First-principles data

Sr$_{2}$AuBiO$_{6}$ (C2/m, #12) by r2SCAN (remark: doubtful) → effective mass of electrons 0.69 m_e